Simulation summary

Calculations on WPtS4 [C2/m] (at 3 GPa) with PBE+D3(BJ) yield a cell parameter a of 23.46 Å, a b-axis length of 3.344 Å, a c of 5.646 Å, a density ρ of 7.812 g cm⁻³ and an average nearest-neighbour interatomic distance of 2.360 Å.
With B3LYP, we obtain for Ca3AsSb [Pmm2] (+1% biaxial strain in the (001) plane) a theoretical min. direct gap of 1.796 eV.
Calculations on dicobalt silicide (Co2Si) [Fm-3m] (no spin) with r²SCAN (remark: doubtful: it includes the strain energy of another functional's geometry) yield a ΔE vs. the FM-initialized calculation of 5.94 meV per Co atom.
With GGA-PBE, we obtain for Cs2AgCrCl6 [P-3m1] a total magnetic moment per atom of 0.30 μB per atom.
With GGA-PBEsol, we obtain for RuRhTi2 [P4/mmm] (on the lattice of RuRhAl2) a near-Fermi-level density of states (DOS, window half-width ≈ 0.2 eV) of 0.717 states/eV per atom and a mean carrier speed at the Fermi energy of 4.234 10⁵ m/s.
Calculations on chalcopyrite magnesium silicon phosphide [I-42d] with SevenNet-0 (machine-learned potential) yield a Voigt–Reuss–Hill shear modulus of 25.44 GPa, a polycrystalline Young's modulus (Hill) of 68.10 GPa, a C11 of 105.9 GPa, a C12 of 61.55 GPa, a C13 of 57.55 GPa and a C33 of 78.33 GPa.
Calculations on NbMoCN [P3m1] (+3% uniaxial strain along [1-100], other dimensions held) with SevenNet-l3i5 (machine-learned potential) yield a total energy per atom referenced to zero strain of 11.41 meV atom⁻¹ and a uniaxial stress σ (positive in tension) of 10.36 GPa.
Calculations on In2AlGaO6 [Cm] (+0.75% biaxial strain in the (001) plane) with GGA-PBE yield a theoretical min. direct gap of 2.014 eV.
Calculations on a two-dimensional crystal of germanium monosulfide (GeS) (+0.75% uniaxial strain along a shortest lattice vector) with HSE06@PBE yield a theoretical band gap of 2.42 eV.
Calculations on TiNbGe4 [F222] (at 5 GPa) with r²SCAN yield a longest Ti–X distance (X = first-shell neighbor) of 2.911 Å and a (V − V0)/V0 of -3.408 %.
With PBE+D3(BJ), we obtain for MgSnO2 [Pm] (at 5 GPa) a mean atomic volume of 14.3 Å³/atom.
Calculations on TaGeSi [Cm] with PW91 (remark: doubtful: it includes the strain energy of another functional's geometry) yield an enthalpy of formation of -0.22 eV/atom.